CaSiTeO6 (P-31c) was studied in r2SCAN, where its total magnetic moment per atom equals 0.00 μB per atom.
Within r2SCAN, Al$_2$WSi$_2$O$_3$N$_4$ (P3m1) is found to have a total magnetic moment per atom of 0.00 μB per atom.
Ti$_2$WO$_6$ (Cm) was studied in r²SCAN+U, where its total magnetic moment per atom equals 0.00 μB per atom.
Within r2SCAN, CoBeP (Pnma) is found to have a total magnetic moment per atom of 0.00 μB per atom.
TiNb$_2$B (Pmmn) was studied in r2SCAN, where its total magnetic moment per atom equals 0.00 μB per atom.
Within HSE06, ZnPt$_2$O$_5$ (C2/m) is found to have a total magnetic moment per atom of 0.00 μB per atom.
NiCoO$_2$ (P2$_1$/m) was studied in r2SCAN, where its total magnetic moment per atom equals 0.00 μB per atom.
Ba4PbBi2SbO12 (R-3) was studied in r2SCAN, where its total magnetic moment per atom equals 0.00 μB per atom.